First-principles data

Calculations on Ce4Pt3AuIn2 (No. 38) with PET-OMat-S (machine-learned potential) yield a lowest optical phonon at the zone centre (negative if imaginary) of 50.78 cm⁻¹.
With optPBE-vdW, we obtain for LiAgSi2 (P-6m2) a lowest optical phonon at the zone centre (negative if imaginary) of 59.73 cm⁻¹.
With SevenNet-l3i5 (machine-learned potential), we obtain for BaNi2Ga5 (No. 71) a lowest optical phonon at the zone centre (negative if imaginary) of -38.24 cm⁻¹.
Calculations on GaAl4P2As3 (I-4m2) with DFT-PBEsol yield a lowest optical phonon at the zone centre (negative if imaginary) of 71.17 cm⁻¹, a mean electronic relative permittivity of 9.597 and a long-wavelength refractive index (mean over directions) of 3.098.
Calculations on Ba2ZnGa (No. 44) with PET-OMat-S (machine-learned potential) yield a lowest optical phonon at the zone centre (negative if imaginary) of 44.64 cm⁻¹.
Calculations on GaAlPAs (No. 25) (under an applied pressure of 3 GPa) with DFT-PBEsol yield a lowest optical phonon at the zone centre (negative if imaginary) of 87.15 cm⁻¹, a mean electronic relative permittivity of 10.15 and a long-wavelength refractive index (mean over directions) of 3.186.
With DFT-PBEsol, we obtain for Ba4Al6O12S (No. 217) a lowest optical phonon at the zone centre (negative if imaginary) of 79.69 cm⁻¹.
Calculations on C10H8N2S (No. 2) (under an applied pressure of 3 GPa) with HSE06+D3(BJ) yield a lowest optical phonon at the zone centre (negative if imaginary) of 75.99 cm⁻¹.